DFT results

CAsF5N2OSe2 [P21/c]; DFT-LDA; calculated energy band gap 2.33 eV
Al2Se3S2 [Cm], uniaxial [010] strain of -2%; optB88-vdW; electron effective mass 0.61 m0